1. α-SnSe [Pnma], selenium on the tin site: DD-RSH-CAM (remark: further charges may be stable) transition level above valence band (0/-2) 0.65 eV, transition level below conduction band (0/-2) 0.32 eV
2. PbSe [Cmcm], selenium monovacancy: HSE06 (remark: further charges may be stable) transition level above valence band (+2/0) 0.93 eV, transition level below conduction band (+2/0) 0.40 eV
3. GaAl3N4 [Pmn21], interstitial N: r2SCAN with HSE06 band edges (remark: further charges may be stable) transition level above valence band (+3/+2) 0.02 eV, transition level below conduction band (+3/+2) 4.94 eV, transition level above valence band (+2/+1) 0.54 eV
4. marcasite-type FeSe2 [Pnnm], sulfur at the selenium position: HSE06 transition level above valence band (+1/0) 0.28 eV, transition level below conduction band (+1/0) 1.31 eV